formula	space group	case	functional	result
CoNiGeSi	Pm	-	DFT (PBEsol)	shortest center-to-vertex distance in the Si coordination polyhedron 2.237 angstrom; distance from Si to its farthest first-shell neighbor 2.762 angstrom
Na$_{6}$SbBi	P$\bar{6}$m2	+2% uniaxial strain along [0001]	DFT (PBEsol)	strain energy 1.213 meV per atom; uniaxial stress (tension positive) 0.802 GPa
SnSi$_{3}$O$_{8}$	C2/m	+1% biaxial strain in the (010) plane	PBEsol+D3(BJ)	theoretical minimum direct energy gap 3.237 eV
trigonal GeSb$_{4}$Te$_{7}$	-	-	rev-vdW-DF2	atomic volume 31.6 A^3/atom
ScBSF$_{4}$	F$\bar{4}$3m	-	DFT (PBEsol)	atomic volume 11.3 A^3/atom
Heusler VFe$_{2}$Al	-	-4.5% uniaxial strain along [001], other dimensions held	DFT-LDA	min. optical phonon freq. at Γ (imag. as negative) 266.5 1/cm
Al$_{2}$AsSb	P3m1	-1% uniaxial strain along [1-100]	PET-OMAD-S+D3(BJ) (machine-learned potential)	strain energy 0.567 meV per atom; uniaxial stress (tension positive) -0.744 GPa
HfSnS$_{2}$Se$_{2}$	P3m1	-1% biaxial strain in the (0001) plane	optB88-vdW	atomic volume 24.5 A^3/atom